Simulation summary

According to r2SCAN+rVV10, the band of the Si-Cl stretch of Cl bonded to Si (one mode per cell) at the reacting site after the step SiH2Cl2(g) → SiH2Cl* + Cl* (at neighbouring atoms of two dimers in one row (bare Ge and bare Ge)) on otherwise H-covered Si(001)-2×1 (2.4 nm² cell) (remark: the product may have lower forms) has a harmonic normal-mode frequency of 550 1/cm and a harmonic wavenumber ν̃ of the deuterated analogue (D instead of H) of 538 1/cm.
According to optB88-vdW//rev-vdW-DF2, the elementary step Mo(CO)(NO)* + * → Mo(CO)* + NO* on Mo(321) (remark: the same calculation in rev-vdW-DF2 missed its lab check) has an activation energy (Ea) relative to the adsorbed reactant state of 0.70 eV.
At the HSE06 + transition-state theory with r2SCAN prefactors level, O-vacancy defect in amorphous InGaZnO4 (168-atom sample no. 6) (remark: a learned potential made the glass; not checked against measurements) shows an activation energy for defect diffusion (charge +2, 100–400 °C) of 1.36 eV and a log10 of the frequency factor D0 for diffusion in cm²/s, charge +2, 100–400 °C of -1.3.
According to ωB97M-V//ωB97X-D3(BJ), gaseous Ru(CO)4(PMe3) (name: tetracarbonyl(trimethylphosphine)ruthenium) (remark: not checked against measurements; the ion is at best metastable) has a vertical photodetachment energy of the anion of 1.32 eV.
According to HSE06 + Boltzmann transport with a constant mean free path, WC-type ZrTe (r2SCAN structure) (remark: the same calculation in r2SCAN missed its lab check; its Fermi surface is small, so slight doping could change this greatly; a component's sign depends on the scattering that is assumed) has an initial slope dρ_H/dB of the ordinary Hall resistivity for B ∥ a at 295 K (negative if electron-like) of 126 ×10⁻¹⁰ m³/C, an initial slope dρ_H/dB of the ordinary Hall resistivity at 295 K for B ∥ c (negative if electron-like) of 2.15 ×10⁻¹⁰ m³/C and an ordinary Hall coefficient R0 in the weak-field limit at 295 K, averaged over directions (negative for electron-like carriers) of 84.8 ×10⁻¹⁰ m³/C.
At the rev-vdW-DF2 level, OCCHCO adsorbed on Ru(10-11) shows a shortest adsorbate-to-substrate O–Ru bond distance of 2.07 Å, a shortest adsorbate-to-substrate C–Ru bond distance of 2.05 Å, a maximum O-C bond length within the adsorbate of 1.37 Å, a d_max(C-C) within the adsorbate of 1.44 Å and an intra-adsorbate C–H bond length of 1.10 Å.
At the r2SCAN+rVV10 level, the reaction O-Hf(C5H5)(NMe2)2* + H2O → O-Hf(C5H5)(NMe2)(OH)* + HNMe2 (co-reactant's ligand exchange; following O-H* + HfCp(NMe2)3 → O-Hf(C5H5)(NMe2)2* + HNMe2; the grafted Hf is bonded to two O of the surface) on hydroxylated monoclinic HfO2(-111), with 2.3 terminal OH and 2.3 bridging OH per nm² (1.31 nm² cell) (remark: not checked against measurements) shows a reactant adsorption energy (negative if bound) of -1.35 eV, an energy change on going from the separated reactants to the separated products of -1.10 eV and a reaction energy to the adsorbed product state, referenced to the separated reactants, before desorption of -0.12 eV.
At the r2SCAN+rVV10 level, an N atom (in C4H13N2OZr; bonded to 2 C and Zr; accepting an H bond from O; one of 2 alike) of the adsorbed product of the step O-Zr(NMe2)3* + H2O → O-Zr(NMe2)2(OH)* + HNMe2 (earlier: Zr(NMe2)4 binds at O-H and loses NMe2 as HNMe2) on SiO2(101) (α-cristobalite, single SiOH: 4.9 nm⁻²) (coverage 0.61 per nm²) (remark: the product may have lower forms) shows a min. N-C bond distance of 1.46 Å, a longest N–C bond length of 1.47 Å, a bonded N–Zr distance of 2.12 Å, an accepted H-bond length (H···acceptor, O donor) of 1.89 Å and a z − z(top heavy atom of the adsorbate-free surface) of 1.8 Å.
At the B2GP-PLYP-D3(BJ)//ωB97X-D3(BJ) level, gaseous LaCp (name: (cyclopentadienyl)lanthanum) (remark: a ground state's spin is unsure) shows an E(triplet) − E(singlet) of 0.05 eV.
At the HSE06-D3(BJ)//r2SCAN+rVV10 level, the reaction Hf(MeCp)2Me(OMe) → Hf(MeCp)2(OMe)* + Me* (Hf(MeCp)2Me(OMe) = methoxo(methyl)bis(methylcyclopentadienyl)hafnium) on bare amorphous Al2O3 (1.11 nm² cell) (remark: not checked against measurements; one patch of a glass that a learned potential made) shows a reaction energy from the separated reactants to the adsorbed products of -3.06 eV.
At the detailed balance with unit sticking on r2SCAN+rVV10//rev-vdW-DF2 level, the HCl adsorbate on Cu(111) (remark: the same calculation in rev-vdW-DF2 missed its lab check on binding energies) shows a lg(k_des/s⁻¹) at T = 200 °C of 11.0, a lg(k_des/s⁻¹) at T = 300 °C of 11.4 and a lg(k_des/s⁻¹) at T = 400 °C of 11.6.
At the scalar-relativistic ωB97M-V level, a two-atom system of uncharged F and Se in free space (lowest electronic state found, head-on collision, by centre-of-mass energy) (remark: not checked against measurements) shows a r_min(E = 1000 eV) of 0.4246 Å and a r_min(E = 3000 eV) of 0.2773 Å.
At the RPBE//r2SCAN+rVV10 level, the etch reaction CoCl2(s) + 2 pyridine(g) → CoCl2(py)2(g) (py = pyridine) of periodic bulk crystal of CoCl2 in R-3m (remark: only r2SCAN+rVV10 has a lab check's verdict) shows a total reaction energy per atom removed of -0.96 eV.
According to optB88-vdW//r2SCAN+rVV10, the reaction BuNH2 → C4H10N* + H* (by N-H scission, opening one of the surface's Si-N bonds; BuNH2 = butylamine) on a-Si3N4 with 4.3 NH2/nm² and 4.3 NH/nm² (1.16 nm² cell) (remark: not checked against measurements; its edge-sharing tetrahedra may be unusually reactive; one patch of a glass that a learned potential made; the slab has a lower form) has a reaction energy from the separated reactants to the adsorbed products of -0.75 eV.
At the optB88-vdW//rev-vdW-DF2 level, SiI2N(C(CH3)(NCH3))(CH3)* → Me-amd* + SiI2* on the Si-terminated NiSi2(111) surface (Me-amd: N,N'-dimethylacetamidinate) (remark: the same calculation in rev-vdW-DF2 missed its lab check; a reactant or product has no intact minimum) shows an activation energy (Ea) relative to the adsorbed reactant state of 0.65 eV.
According to r²SCAN, Ga2O3 in C2/m (β-gallia-type structure, axes b < c < a, β = 104°, in compression along [010], other stresses relaxed) (remark: past the first instability in r2SCAN) has a length of the most stretched Ga–O bond at 24% compressive strain of 2.309 Å, a length of the most stretched Ga–O bond at 26% compressive strain of 2.331 Å, a length of the most stretched Ga–O bond at 28% compressive strain of 2.367 Å and a length of the most stretched Ga–O bond at 30% compressive strain of 2.389 Å.
At the LAK on r2SCAN geometries level, a Ga atom (neighbours O at 1.85, 1.86 and 1.92 Å; nearest metal Zn at 2.85 Å; 1.82 Å from the defect) with the most spin in its sphere at an O vacancy (charge +1; the missing O was bonded to 2 Ga and 1 Zn; nearest metals Zn at 1.8 Å, Ga at 1.8 Å, Ga at 2.9 Å, Ga at 3.2 Å and Ga at 3.2 Å) in a-In–Ga–Zn–O with cation ratio In:Ga:Zn = 1:2:1 (remark: not checked against measurements; a learned potential made the glass; the isotropic part lacks core polarization; this form is never the stable one in HSE06) shows an isotropic average Tr(A)/3 of the ⁶⁹Ga hyperfine tensor of 2254 MHz, a principal ⁶⁹Ga hyperfine coupling constant of smallest magnitude of 2173 MHz, a principal ⁶⁹Ga hyperfine coupling constant of intermediate magnitude of 2173 MHz and a largest-magnitude principal value of the ⁶⁹Ga hyperfine tensor of 2415 MHz.
According to HSE06+rVV10 on r2SCAN+rVV10 geometries, one Pd atom on suspended single-layer 1H-MoS2 with a pair of neighbouring V_S in the upper face (remark: not checked against measurements) has an out-of-plane diffusion barrier across the sheet from the top side, from the landing site of 4.50 eV and a through-layer migration barrier for an atom landing on the lower face, relative to its landing site of 2.69 eV.
According to rev-vdW-DF2, the reaction Ir(acac)3* → Ir(acac)2* + acac* on Al/Ir-terminated IrAl(110) (acac: acetylacetonate) (remark: DFT didn't follow the whole path) has an Ir-O separation at the saddle point for the dissociating bond of 2.06 Å, a ν_imag of the transition state (magnitude, slab frozen) of 89 1/cm, a net atomic Bader charges summed over the adsorbate in the transition state of -0.74 e and a ZPE(TS) − ZPE(reactant state) of -0.04 eV.
According to r2SCAN+rVV10, one Cr atom on defect-free freestanding single-layer 1T-HfS2 (at the transition state for passing through) has an atom-to-midplane distance of the sheet of 0.33 Å, a QTAIM charge of Cr of 0.85 e, a shortest chromium–sulfur distance of 2.33 Å, a shortest chromium–hafnium distance of 2.56 Å and a structural deformation energy of the sheet of 3.47 eV.
According to ωB97M-V/SMD//B3LYP-D4 with 12 explicit outer waters, aqueous [ZrCl(OH)4(H2O)]⁻ (octahedral, singlet) (remark: a species may have a lower form) has a total IAO charge on the outer water molecules of -0.24 e.
At the r²SCAN level, the F_i defect in Al3Sc in Pm-3m (most stable site, F next to 3 Al and 1 Sc, F taken from HF with release of H2) (remark: not checked against measurements) shows a solution energy without ZPE correction of 0.73 eV and a heat of solution with zero-point correction of 0.66 eV.
According to ωB97M-V//ωB97X-D3(BJ), gaseous SiCpMe2⁺ (cation of: (cyclopentadienyl)dimethylsilicon) has a multiplicity of the electronic ground state of 1.
According to HSE06 on r2SCAN+rVV10 geometries, an unsupported (112) nanosheet comprising 3 cationic layers of t-ZrO2 (P42/nmc) (indexed on a 3.6 × 3.6 × 5.2 Å cell, bare, held to its symmetry) (remark: this method missed its lab check; keeps its phase only while its symmetry is held; the k-mesh can miss a band edge) has an E_vac − E_VBM(bulk) averaged over both surfaces of 7.18 eV.